DFT results

IrH adsorbed on Si-terminated IrSi(011) (axes b < a < c) was studied in r²SCAN+rVV10//rev-vdW-DF2 (remark: the same calculation in rev-vdW-DF2 missed its lab check), where its formation energy relative to Ir(s) and H2(g) equals 0.55 eV. Within ωB97M-V/C-PCM//B3LYP-D4 with no outer waters and a literature proton hydration energy, the complexation equilibrium [WOCl(OH)2(H2O)2] + H⁺ + Cl⁻ ⇌ [WOCl2(OH)(H2O)2] + H2O in aqueous medium (remark: not checked against measurements, and ωB97M-V/SMD's mean absolute error on binding constants is 8.1 log units) is found to have a logarithmic equilibrium constant log K at 25 °C of 1.0. A Ga atom (neighbours O at 1.83, 1.84 and 1.85 Å; H at 1.59 Å; nearest metal Zn at 2.96 Å; 1.59 Å from the defect) at an O vacancy holding one H (charge -1; as H on metal; the missing O was bonded to 1 In, 2 Ga and 1 Zn; nearest metals Ga at 1.9 Å, Ga at 2.2 Å, In at 2.3 Å, Ga at 2.9 Å and Zn at 3.0 Å) in low-density a-InGaZnO4 (ρ = 4.75 g/cm³) was studied in HSE06 ΔSCF on r²SCAN geometries (remark: not checked against measurements; a learned potential made the glass; metals trap two of the electrons, and in HSE06 such forms are almost never as stable as charge +1; without the cell's charged background, about 0.2 eV higher per unit of positive charge), where its XPS chemical shift ΔEb of the Ga 2p level relative to its mean in the defect-free film equals -0.38 eV. one Al atom on free-standing monolayer 1T-SnS2 with one S vacancy in the upper face was studied in RPBE on r²SCAN+rVV10 geometries (remark: the same calculation in r2SCAN+rVV10 missed its lab check; a site away from the opening is lower), where its binding energy at the most stable site, relative to the free atom (positive = bound) equals 4.58 eV and its energy at the most stable site relative to an adatom on the pristine sheet equals -1.39 eV. An yttrium dopant on a silicon site (Y_Si) in β-trisilicon tetranitride (P63/m, No. 176) (lowest-energy configuration for each charge state) was studied in DD-r²SCAN (remark: the supercell may bias an open shell's anisotropy; not checked against measurements), where its lowest principal elastic dipole moment at charge 0 (positive sign: defect expands the lattice) equals 21.8 eV, its second-largest principal component of the elastic dipole tensor for charge state 0 (positive if the defect expands the lattice) equals 30.8 eV and its maximum eigenvalue of the elastic dipole tensor Pij for q = 0 (positive = expansive) equals 34.6 eV. amorphous InGaZnO4 with one added Sc atom (EF − E_VBM = Eg/2) was studied in r²SCAN+rVV10 on r²SCAN geometries (remark: not checked against measurements; a learned potential made the glass), where its energetically favored charge state equals 3 e. gaseous Ru(CO)4(OH2) (name: aquatetracarbonylruthenium) was studied in ωB97M-V//ωB97X-D3(BJ), where its ruthenium 4d content of the orbital containing the added electron in the fragmented negative ion equals 34 %, its carbon 2p content of the orbital containing the added electron in the fragmented negative ion equals 28 %, its oxygen 2p content of the orbital containing the added electron in the fragmented negative ion equals 15 %, its carbon 2s content of the orbital containing the added electron in the fragmented negative ion equals 10 %, its portion of the attached electron's MO in the fragmented anion not spanned by the occupied free-atom shells equals 7 % and its RMS radius of the excess-electron orbital in the fragmented anion equals 1.9 Å. Within HSE06 ΔSCF on r²SCAN geometries, a hydroxyl's O at interstitial H (charge +1) in amorphous In-Ga-Zn-O (In:Ga:Zn = 2:1:2) (remark: a learned potential made the glass; some sites aren't minima in HSE06; some sites include a lasting rearrangement of the glass) is found to have a 1σ scatter in ΔEB(O 1s) over 14 sites of 0.44 eV.